Computed values

* CuSi4Zr4 (C2/m, no. 12), (0 1 0) facet, CuSi4Zr4-terminated, with CuSi4Zr4 beneath: r²SCAN tensile surface stress averaged over directions 1.6 N/m
* AuPd2Zr2 (Cmcm, no. 63), (1 0 0) facet, Pd-terminated, with Zr beneath: r²SCAN tensile surface stress averaged over directions 3.6 N/m
* MoNb9O25 (C2, no. 5), (1 0 -1) facet, O-terminated, with Nb, O (out of NbO), a half-occupied layer of O, Nb (out of NbO), O, O and O beneath: r2SCAN+U tensile surface stress averaged over directions 2.1 N/m
* InLaPd2 (P63/mmc, no. 194), (10-10) facet, terminated by a half-occupied layer of In, with LaPd2 beneath: r²SCAN tensile surface stress averaged over directions 1.5 N/m
* Lu2O4Zn (C2/m, no. 12), (1 0 0) facet, O-terminated, with O and Lu beneath: r²SCAN tensile surface stress averaged over directions 2.3 N/m
* Ba3N (P63/mcm, no. 193), (11-20) facet, Ba-terminated, with 2 Ba beneath: r2SCAN+rVV10 tensile surface stress averaged over directions 0.2 N/m
* Cu2GeTe3 (Imm2), (010) surface, ending in CuTe over GeTe: r2SCAN+rVV10 tensile surface stress averaged over directions -0.1 N/m
* BaBiPd2Sn (P21/m, no. 11), (0 0 1) facet, terminated by a half-occupied layer of Bi, with Pd beneath: r2SCAN+rVV10 tensile surface stress averaged over directions 1.3 N/m
* Ti2O3 (titanium(III) oxide) (Immm, no. 71), (0 1 1) facet, O-terminated, with Ti, O and Ti beneath: r2SCAN+U tensile surface stress averaged over directions 1.2 N/m
* P2Pb3S8 (P213, no. 198), (1 0 0) facet, terminated by S (out of 3 S), with S, Pb, 2 S (out of 3 S) and P beneath: r2SCAN+rVV10 tensile surface stress averaged over directions 0.0 N/m
* Bi3Rh (Pnma, no. 62), (1 0 0) facet, Bi-terminated, with Bi, RhBi and Bi beneath: r2SCAN+rVV10 tensile surface stress averaged over directions 1.1 N/m
* CoS4V2 (C2/m, no. 12), (1 0 0) facet, terminated by a half-occupied layer of Co, with S beneath: r²SCAN tensile surface stress averaged over directions -0.3 N/m
* CuNbRh2 (P4/mmm, no. 123), (1 1 1) facet, CuNbRh2-terminated, with CuNbRh2 beneath: r²SCAN tensile surface stress averaged over directions 2.8 N/m
* bismuth-IV, (1 0 1) facet, Bi-terminated, with Bi and Bi beneath: r2SCAN+rVV10 tensile surface stress averaged over directions 0.5 N/m
* Au2IrMg8 (C2/m, no. 12), (1 0 0) facet, MgAu-terminated, with Mg beneath: r²SCAN tensile surface stress averaged over directions 0.0 N/m
* C14H16CdN2O6S (C2/c, no. 15), (0 0 1) facet, H-terminated, with 2 O beneath: r2SCAN+rVV10 tensile surface stress averaged over directions 0.2 N/m